First-principles data

With DFT-PBEsol, we obtain for NaCdPO4 (sodium cadmium phosphate) [I-4] (ε_biax = -1.5% in the (100) plane) an energy relative to the unstrained structure of 1.533 meV atom⁻¹ and an average in-plane stress (tensile positive) of -1.069 GPa. With DFT-HSE06, we obtain for Ti2ZnGe3 [Amm2] (-1% biaxial strain in the (100) plane) a volume of 15.4 Å³/atom. Calculations on inverse Heusler GaNiCo2 with DFT-HSE06 yield an E_f of -0.32 eV per atom. With HSE03+SOC, we obtain for CdMg [P4/mmm] (same cell size and shape as PdCd) a D(E) averaged from about 0.2 eV below to about 0.2 eV above EF of 0.258 states/eV per atom.